Simulation summary

Ta2NbMo13 (P4/mmm) by r²SCAN+D3(BJ)-ATM → ΔE_mix vs. Pm-3m Nb3Mo13 and Pm-3m Ta3Mo13 -0.069 meV/atom